1. shorted parallel-plate capacitor made of (0001)-oriented WZ Ga$_{0.67}$Sc$_{0.33}$N and (001)-oriented, aluminum-terminated NiAl electrodes, 8 cation layers, ordered alloy with the minority cation in zigzag chains, CsCl-structure NiAl electrodes strained to the film's in-plane lattice, abrupt interfaces, single domain, layer 1 at the interface the polarization points away from: r2SCAN+rVV10 (remark: not checked against measurements) mean Bader charge per cation in cation plane 7 1.69 e, mean Bader charge per cation in cation plane 8 1.21 e
2. short-circuited W(110)/Hf$_{0.5}$Zr$_{0.5}$O$_{2}$(001)/W(110) capacitor with a polar Pca2_1 film, 8 cation planes thick, ordered alloy, bcc W strained to fit the film, abrupt single-domain model, polarization counted from cubic fluorite, with Pt in place of the metal of the electrode's first plane at its top interface, polarized away from the top interface, planes counted from the interface that the polarization points away from: r2SCAN+rVV10 (remark: not checked against measurements; an electrode reconstructed) mean Bader charge per cation in cation plane 7 2.66 e, mean Bader charge per cation in cation plane 8 2.30 e